DD-RSH-CAM run on monoclinic ordered In0.125Al0.875N [Cm], chromium on the indium site, chemically ordered alloy (remark: less sure for a partly filled d or f shell; this method missed its lab check) finished: transition level above valence band (+1/0) = 2.49 eV, transition level below conduction band (+1/0) = 2.73 eV, transition level above valence band (0/-1) = 3.94 eV, transition level below conduction band (0/-1) = 1.29 eV